Calculated properties

HCHO on an initially clean (010) face of NiSi, orthorhombic Pnma cell, shortest axis b, molecular adsorption, coverage 0.89 nm⁻² by rev-vdW-DF2 (remark: the thin slab distorts; the surface is metastable, as it has a lower form) -> shortest O(adsorbate)-Si(surface) bond length 1.68 Å